Calculated properties

Within DFT (LDA), Mg3GeO4 (Cm, no. 8) is found to have a volume of 10.5 Å³ per atom.
Tl3Al3P3SbAs2 (P31m, no. 157) (at 4 GPa) was studied in B3LYP, where its theoretical band gap equals 1.33 eV.